crystal, symmetry, functional, result
cubic Sc2OsPt(331) surface, "Fm-3m, #225", r2SCAN, vacuum work function 3.91 eV
orthorhombic Rh2Ge(210) surface, "Pnma, #62", r2SCAN, surface energy 1.68 J m-2
orthorhombic Ba3Pt4Sb4, "Immm, #71", r2SCAN+rVV10, net magnetic moment μ 0.00 μB per atom
hexagonal NaCuTe, "P6_3/mmc, #194", r2SCAN, E_form -0.60 eV/atom